crystal, symmetry, functional, result
GaVO3, Pnma, r2SCAN+U, mean Bader basin volume (Ga) 7.9 Å³; mean Bader basin volume (V) 8.0 Å³; mean Bader basin volume (O) 11.3 Å³
ZnCoSrGe2, No. 119, DFT (r2SCAN), mean Bader basin volume (Sr) 18.0 Å³; mean Bader basin volume (Co) 15.8 Å³; mean Bader basin volume (Zn) 15.3 Å³; mean Bader basin volume (Ge) 22.8 Å³
MoTa, No. 129, DFT (r2SCAN), mean Bader basin volume (Ta) 16.0 Å³; mean Bader basin volume (Mo) 17.3 Å³
Hf2ZrIr, P4/mmm, DFT (r2SCAN), mean Bader basin volume (Hf) 17.4 Å³; mean Bader basin volume (Zr) 19.9 Å³; mean Bader basin volume (Ir) 24.3 Å³
Au2ZnGa, C2/c, DFT (r2SCAN), mean Bader basin volume (Au) 22.1 Å³; mean Bader basin volume (Zn) 12.6 Å³; mean Bader basin volume (Ga) 13.7 Å³
BiAgSr2O6, No. 14, DFT (r2SCAN), mean Bader basin volume (Ag) 16.0 Å³; mean Bader basin volume (Sr) 16.9 Å³; mean Bader basin volume (Bi) 13.0 Å³; mean Bader basin volume (O) 14.5 Å³
Zr3C2As, No. 194, DFT (r2SCAN), mean Bader basin volume (Zr) 12.5 Å³; mean Bader basin volume (C) 15.4 Å³; mean Bader basin volume (As) 23.6 Å³
Mn4ZrP2, No. 136, DFT (r2SCAN), mean Bader basin volume (Zr) 13.7 Å³; mean Bader basin volume (Mn) 11.1 Å³; mean Bader basin volume (P) 17.0 Å³
La3MoN5, I4/mcm, DFT (r2SCAN), mean Bader basin volume (La) 18.9 Å³; mean Bader basin volume (Mo) 11.1 Å³; mean Bader basin volume (N) 14.7 Å³
EuSn2P2, R-3m, r2SCAN+rVV10, mean Bader basin volume (Eu) 19.9 Å³; mean Bader basin volume (Sn) 24.5 Å³; mean Bader basin volume (P) 27.7 Å³
LiSrP, P63/mmc, DFT (r2SCAN), mean Bader basin volume (Li) 3.8 Å³; mean Bader basin volume (Sr) 20.0 Å³; mean Bader basin volume (P) 42.8 Å³
Ra2ZrTiO6, Fm-3m, DFT (r2SCAN), mean Bader basin volume (Ra) 23.6 Å³; mean Bader basin volume (Zr) 10.1 Å³; mean Bader basin volume (Ti) 7.1 Å³; mean Bader basin volume (O) 13.0 Å³
Ni14PtAu, Amm2, DFT (r2SCAN), mean Bader basin volume (Ni) 10.8 Å³; mean Bader basin volume (Pt) 16.0 Å³; mean Bader basin volume (Au) 15.8 Å³
InCu2Bi2O4S2, No. 139, r2SCAN+rVV10, mean Bader basin volume (Bi) 19.4 Å³; mean Bader basin volume (Cu) 11.8 Å³; mean Bader basin volume (In) 11.5 Å³; mean Bader basin volume (O) 12.4 Å³; mean Bader basin volume (S) 22.5 Å³
Ir4MgTh, No. 216, DFT (r2SCAN), mean Bader basin volume (Th) 19.8 Å³; mean Bader basin volume (Mg) 6.1 Å³; mean Bader basin volume (Ir) 20.2 Å³
PaSc2K2S6, No. 12, r2SCAN+rVV10, mean Bader basin volume (K) 21.6 Å³; mean Bader basin volume (Sc) 10.3 Å³; mean Bader basin volume (Pa) 19.8 Å³; mean Bader basin volume (S) 32.5 Å³